Computed values

[MS1] ordered Ga0.5Al0.5P0.25Sb0.75 (Cm): density of states within about 0.4 eV of the Fermi level = 0.046 states/eV per atom
[HSE] SrNi3Al2 (P6/mmm), Zn substituting for Al, 1 in 12: density of states within about 0.4 eV of the Fermi level = 0.280 states/eV per atom
[rVV10] PtSn2TaSe8 (Pm), neutral Se vacancy (site 2 of 8), 36 atoms per supercell (remark: doubtful: the average over energy may be far from the value at the Fermi level itself, and can even change the other way): density of states within about 0.4 eV of the Fermi level = 0.336 states/eV per atom
[HSE] In6AsSb5 (Amm2), neutral In-on-Sb antisite (next to 6 In and 2 Sb), 24-atom cell: density of states within about 0.4 eV of the Fermi level = 0.302 states/eV per atom